Simulation summary

YAl3N4 [Cm], interstitial F, an ordered alloy / r²SCAN / distance from the F atom to its nearest neighbour, Al (charge -1) 1.97 Å